Calculations on the (11-20) surface of Y3AuZn2 in P-3m1 (12.5 Å film) with DFT (r2SCAN) yield a density of states within about 0.2 eV of the Fermi level of 0.741 states/eV per atom.